Calculated properties

a shorted capacitor of polar (Pca21) Hf0.5Zr0.5O2 (001) between Ta-ended TaN(111) electrodes, 8 cation planes thick, ordered alloy, rock-salt TaN strained to fit the film, abrupt single-domain model, polarization counted from cubic fluorite, with 1/2 H added for each outermost cation at its top interface, polarized away from the top interface, planes counted from the interface that the polarization points away from / r2SCAN+rVV10 (remark: not checked against measurements) / mean net Bader charge on the cations of cation layer 7: 2.66 e / mean net Bader charge on the cations of cation layer 8: 2.15 e
wurtzite AlN(0001) thin-film capacitor with its top and bottom Ni(001) electrodes shorted together, 8 cation planes thick, fcc Ni strained to fit the film, abrupt single-domain model, planes counted from the interface that the polarization points away from / r2SCAN+rVV10 (remark: not checked against measurements; the electrode is strained by up to 5.8%) / mean net Bader charge on the cations of cation layer 7: 2.40 e / mean net Bader charge on the cations of cation layer 8: 2.28 e
short-circuited RhAl(001)/Al0.67Sc0.33N(0001)/RhAl(001) capacitor with a wurtzite film and Rh-terminated electrodes, 8 cation planes thick, ordered alloy with zigzag chains of the rarer cation, CsCl-type RhAl strained to fit the film, abrupt single-domain model, polarized from bottom to top, with one N moved from the film's outermost layer into the electrode at the bottom interface, one per 83 Å², neutral cell, planes counted from the interface that the polarization points away from / r2SCAN+rVV10 (remark: not checked against measurements; the electrode is strained by up to 5.3%) / mean net Bader charge on the cations of cation layer 7: 2.22 e / mean net Bader charge on the cations of cation layer 8: 2.14 e
wurtzite Al0.67Sc0.33N(0001) thin-film capacitor with its top and bottom Mo(110) electrodes shorted together, 8 cation planes thick, ordered alloy with zigzag chains of the rarer cation, bcc Mo strained to fit the film, abrupt single-domain model, with 1/3 N removed and 1/3 O added for each outermost cation at its top interface, polarized toward the top interface, planes counted from the interface that the polarization points away from / r2SCAN+rVV10 (remark: not checked against measurements) / mean net Bader charge on the cations of cation layer 7: 2.23 e / mean net Bader charge on the cations of cation layer 8: 1.90 e